Task: estimate the HSE06 + spin-orbit coupling result for electrons in BaTaF7 (space group P21/m) (remark: The electrons are so heavy that they may hop rather than move in bands, which the calculation assumes).
Answer: S (300 K, doping 1e+18 cm⁻³) -770 μV/K, S (300 K, doping 1e+19 cm⁻³) -572 μV/K, S (300 K, doping 1e+20 cm⁻³) -373 μV/K and S (300 K, doping 1e+21 cm⁻³) -174 μV/K

Task: estimate the r2SCAN meta-GGA result for the Er-V-Al compound ErV$_2$Al$_{20}$ (space group Fd$\bar{3}$m, #227).
Answer: rate of change of the top mode's frequency with pressure 6.8 cm-1/GPa, Grüneisen parameter γ$_i$ of the highest-wavenumber mode 1.55, minimum of −∂ln ω$_i$/∂ln V over modes with ω$_i$ ≥ 50 cm-1 0.3 and bulk modulus 102 GPa

Q: What does r2SCAN meta-GGA give for Sr3Si2B6O16 (space group P-1)?
A: The √⟨u²⟩ per Cartesian component for Sr at 0 K is 0.041 angstrom, the √⟨u²⟩ per Cartesian component for Si at 0 K is 0.040 angstrom, the √⟨u²⟩ per Cartesian component for B at 0 K is 0.051 angstrom and the √⟨u²⟩ per Cartesian component for O at 0 K is 0.054 angstrom.

Q: What does HSE06 + spin-orbit coupling give for p-type conduction in H$_6$O$_6$Rb$_3$Sc (space group R$\bar{3}$c, #167) (remark: The holes are so heavy that they may hop rather than move in bands, which the calculation assumes)?
A: The S (300 K, doping 1e+18 cm⁻³) is 783 μV/K, the S (300 K, doping 1e+19 cm⁻³) is 585 μV/K, the S (300 K, doping 1e+20 cm⁻³) is 387 μV/K and the S (300 K, doping 1e+21 cm⁻³) is 193 μV/K.

Q: What does r²SCAN+rVV10 give for sodium lead iodide (Na$_2$PbI$_4$) (space group Cmmm, #65) (remark: without LO-TO splitting)?
A: The highest-frequency Γ mode without LO–TO splitting is 163 1/cm.

Q: What does r²SCAN + spin-orbit coupling give for holes in KMnO4 (space group Pnma) (remark: The holes are so heavy that they may hop rather than move in bands, which the calculation assumes)?
A: The S (600 K, doping 1e+18 cm⁻³) is 819 μV/K, the S (600 K, doping 1e+19 cm⁻³) is 620 μV/K, the S (600 K, doping 1e+20 cm⁻³) is 422 μV/K and the S (600 K, doping 1e+21 cm⁻³) is 227 μV/K.

Task: estimate the r²SCAN+U result for Fe$_3$O$_8$Si$_2$ (space group P2$_1$/c, #14).
Answer: net magnetization 0.00 μ_B/atom

Q: What does PBEsol + spin-orbit coupling give for BaCuSn2 (space group Cmcm)?
A: The room-temperature resistivity is 37.0 micro-ohm cm.

Task: estimate the r2SCAN meta-GGA result for Ag2CdSiS4 (space group Pmn21) (remark: signs depend on the cell's orientation).
Answer: Pockels tensor component r$_{33}$ -3.25 pm/V, Pockels tensor component r$_{23}$ 1.62 pm/V, Pockels tensor component r$_{51}$ 1.49 pm/V, Pockels tensor component r$_{42}$ 1.32 pm/V and Pockels tensor component r$_{13}$ 1.23 pm/V

Task: estimate the r²SCAN + spin-orbit coupling result for p-type conduction in K$_2$O$_6$Si$_2$Zn (space group C222$_1$, #20) (remark: The holes are so heavy that they may hop rather than move in bands, which the calculation assumes).
Answer: S (300 K, doping 1e+18 cm⁻³) 738 μV/K, S (300 K, doping 1e+19 cm⁻³) 540 μV/K, S (300 K, doping 1e+20 cm⁻³) 344 μV/K and S (300 K, doping 1e+21 cm⁻³) 161 μV/K

Task: estimate the r²SCAN+rVV10 result for RhTe6I3 (space group R-3c).
Answer: vibrational free energy at 50 K 18 meV/atom, vibrational free energy at 100 K 9 meV/atom, vibrational free energy at 200 K -21 meV/atom, vibrational free energy at 298 K -64 meV/atom, vibrational free energy at 600 K -239 meV/atom and vibrational free energy at 1000 K -531 meV/atom

Q: What does r²SCAN+U give for Ba$_2$ClF$_7$Ni$_2$ (space group P2$_1$/m, #11) (at 300 K)?
A: The wavenumber below which modes carry 50% of the heat in a polycrystal with 100 nm grains is 51 1/cm and the wavenumber below which modes carry 90% of the heat in a polycrystal with 100 nm grains is 217 1/cm.

Task: estimate the r²SCAN + spin-orbit coupling result for p-type conduction in rhodium tantalum oxide (RhTaO$_4$) (space group I4$_1$md, #109) (remark: The undoped crystal's own electrons and holes change the coefficient by 10 μV/K or more up to 10¹⁸ per cm³ at 900 K, and the second set's often at heavier doping and lower temperature too. Those values hang on the gap, and on giving electrons and holes the same relaxation time. r2SCAN usually makes a gap too narrow. HSE06 gives these bands a gap of 2.72 eV).
Answer: S (900 K, doping 1e+18 cm⁻³) 706 μV/K, S (900 K, doping 1e+19 cm⁻³) 560 μV/K, S (900 K, doping 1e+20 cm⁻³) 364 μV/K and S (900 K, doping 1e+21 cm⁻³) 177 μV/K

Q: What does r²SCAN+rVV10 give for mercury zinc selenide (HgZn$_2$Se$_3$) (space group Cc, #9) (at 300 K)?
A: The 3rd-order/2nd-order force ratio in percent for thermal displacements with classical statistics is 23, the percentage contribution of four-phonon processes to the scattering of heat-carrying phonons is 24 and the 100 × κ$_C$/(κ$_P$ + κ$_C$) is 10.

Q: What does r²SCAN + spin-orbit coupling give for p-type conduction in hafnium platinum aluminum antimonide (Hf$_2$Pt$_2$AlSb) (space group I$\bar{4}$2d, #122) (remark: The undoped crystal's own electrons and holes change the coefficient by 10 μV/K or more up to 10¹⁸ per cm³ at 900 K, and the second set's often at heavier doping and lower temperature too. Those values hang on the gap, and on giving electrons and holes the same relaxation time. HSE06 gives these bands a gap of 1.24 eV)?
A: The peak τ-scaled power factor σS²/τ at 300 K is 9.5 ×10¹⁰ W/(m K² s), the peak τ-scaled power factor σS²/τ at 600 K is 21 ×10¹⁰ W/(m K² s) and the peak τ-scaled power factor σS²/τ at 900 K is 27 ×10¹⁰ W/(m K² s).

Task: estimate the r2SCAN meta-GGA result for calcium selenite (space group P2$_1$/c, #14) (remark: without LO-TO splitting).
Answer: highest-frequency Γ mode without LO–TO splitting 831 1/cm